monoclinic Ca4NS [P2/m] by r2SCAN+rVV10 -> N 2p orbital occupancy per atom 4.9, centroid of the occupied N 2p PDOS (E_F = 0) -2.59 eV, S 3p orbital occupancy per atom 5.4, centroid of the occupied S 3p PDOS (E_F = 0) -4.49 eV